Simulation summary

Task: estimate the PBE result for Li2Pd3Pt9Cd2 (Fmm2).
Answer: calculated E_gap 0.00 eV